* Ti4GeSiN2 (P-6m2): r2SCAN N(EF) 0.41 per eV per atom
* SrIn3 (Cmcm): r2SCAN N(EF) 0.34 per eV per atom
* KNa4Ag3F12 (Im-3): r2SCAN N(EF) 0.76 per eV per atom
* La2Pd6BAs (R-3m): r2SCAN N(EF) 0.30 per eV per atom